Q: What does r²SCAN+U give for Rb₂InNpCl₆ in P2₁/c?
A: The μ_0M_s is 0.13 T.

Q: What does r2SCAN give for LiGaCr4Se8 in F-43m?
A: The μ_0M_s is 0.47 T.

Task: estimate the r²SCAN+rVV10 result for Rb₂MgPu₂S₆ in C2/m.
Answer: μ_0M_s 0.30 T

Q: What does r²SCAN+U give for Ba₂FePtO₆ in R3̄m?
A: The μ_0M_s is 0.085 T and the spin polarization P at the Fermi energy is -97 %.

Q: What does r2SCAN give for Th4AmO10 in I4/mmm?
A: The μ_0M_s is 0.27 T and the spin polarization P at the Fermi energy is 100 %.

Task: estimate the r2SCAN result for Li2TiV2S6 in C2/m.
Answer: μ_0M_s 0.25 T and spin polarization P at the Fermi energy 100 %

Task: estimate the r²SCAN+rVV10 result for NaUCl₄ in C2/m.
Answer: μ_0M_s 0.21 T

Q: What does r²SCAN+U give for CsNp(AsO₄)₂ in P3̄?
A: The μ_0M_s is 0.10 T.

Q: What does r²SCAN+rVV10 give for Cs₃CeCu₂Br₉ in P3̄m1?
A: The μ_0M_s is 0.038 T and the spin polarization P at the Fermi energy is -1 %.

Q: What does r²SCAN+U give for Ni2CoTi3(PO4)6 in P1?
A: The μ_0M_s is 0.027 T.

Task: estimate the r²SCAN+rVV10 result for Ba₂CuCl₆ in P2₁/c.
Answer: μ_0M_s 0.048 T

Q: What does r2SCAN give for Sr2Ca3Mg3 in Immm?
A: The μ_0M_s is 0.019 T and the spin polarization P at the Fermi energy is 7 %.

Q: What does r2SCAN give for LaTi₂Fe₉ in R3̄m?
A: The μ_0M_s is 1.22 T and the spin polarization P at the Fermi energy is -45 %.

Q: What does r2SCAN give for Ni₈Ir₂Ga in C2/m?
A: The μ_0M_s is 0.50 T and the spin polarization P at the Fermi energy is -56 %.

Task: estimate the r2SCAN result for HfCoIn in P6̄2m.
Answer: μ_0M_s 0.074 T and spin polarization P at the Fermi energy -19 %

Task: estimate the r2SCAN result for LuCu6O8Br in Fm-3m.
Answer: μ_0M_s 0.12 T and spin polarization P at the Fermi energy 95 %

Task: estimate the r2SCAN result for NiPd₂Cu in P4/mmm.
Answer: μ_0M_s 0.29 T and spin polarization P at the Fermi energy -57 %

Task: estimate the r2SCAN result for V₃Ni₄As₄ in Pm.
Answer: μ_0M_s 0.12 T and spin polarization P at the Fermi energy 6 %

Task: estimate the r2SCAN result for Mn₄GeSe₈ in R3̄m.
Answer: μ_0M_s 0.56 T and spin polarization P at the Fermi energy 98 %

Q: What does r2SCAN give for EuRu₂Ge₂ in I4/mmm?
A: The μ_0M_s is 0.87 T and the spin polarization P at the Fermi energy is 50 %.

Task: estimate the r2SCAN result for Mn₇Co in Im3̄m.
Answer: μ_0M_s 0.60 T and spin polarization P at the Fermi energy 19 %

Q: What does r2SCAN give for Lu₅Tc₂O₁₂ in C2/m?
A: The μ_0M_s is 0.049 T.

Task: estimate the r2SCAN result for Sr₈Ga₃N₈ in C2/m.
Answer: μ_0M_s 0.025 T and spin polarization P at the Fermi energy 49 %

Q: What does r2SCAN give for Ca3U2PuN6 in C2/m?
A: The μ_0M_s is 0.51 T and the spin polarization P at the Fermi energy is 98 %.